MACE-MPA-0 (machine-learned potential) run on Mg4GeSiO8 [P3m1] finished: mean atomic volume = 11.1 A^3/atom
PW91 run on SiPb [F-43m] finished: D(E) averaged from about 0.2 eV below to about 0.2 eV above EF = 0.109 states/eV per atom, structural energy difference relative to the I-4m2 form = -130.6 meV atom⁻¹